B2GP-PLYP-D3(BJ)//ωB97X-D3(BJ) gives the gas-phase ion-pair formation e⁻ + Nb(NtBu)Br → Nb(NtBu)⁺ + Br⁻ + e⁻ (remark: not checked against measurements) a reaction threshold energy from thermochemistry at 0 K of 7.38 eV.

PBE0-D3(BJ)/SMD//B3LYP-D4 with no outer waters predicts that the aqueous conversion of [InCl3(OH)(H2O)2]⁻ (distorted octahedral, singlet) to [InCl3(OH)]⁻ (tetrahedral, singlet) (balanced by liquid water) (remark: not checked against measurements) has a ΔG°(25 °C) of -26.6 kJ/mol.

DFT-r2SCAN gives a Zn atom (bonded to 5 O; 2.48 Å from the defect) at interstitial H (charge -1; as a hydroxyl; nearest metals Ga at 2.4 Å, Zn at 2.5 Å, In at 3.1 Å, Ga at 3.4 Å and Zn at 3.6 Å) in amorphous InGaZnO4 of low density (5.53 g/cm³) (remark: not checked against measurements; a learned potential made the glass; metals trap two of the electrons, and in HSE06 such forms are almost never as stable as charge +1; includes a lasting rearrangement of the glass; without the cell's charged background, about 0.2 eV higher per unit of positive charge; with the core hole its sign may differ) an initial-state Zn 1s core-level binding energy shift relative to the Zn average in the defect-free film of -0.13 eV and an initial-state chemical shift of the Zn 1s XPS binding energy from the same atom's defect-free value of 0.32 eV.

LAK on r2SCAN geometries predicts that an H atom (neighbours Zn at 1.58 Å (which has 4 O); nearest O at 2.56 and 2.56 Å) at interstitial H (charge -1; as H on metal; nearest metals Zn at 1.6 Å, Ga at 2.2 Å, Zn at 2.7 Å, Ga at 2.9 Å and In at 3.0 Å) in amorphous oxide with a metal composition of In:Ga:Zn = 1:3:2 (remark: such values missed their lab check, which had only other elements; a learned potential made the glass; usually not the lowest form at this charge) has a C_Q(²H) of 0.071 MHz and an asymmetry parameter of the nuclear quadrupole interaction of 0.08.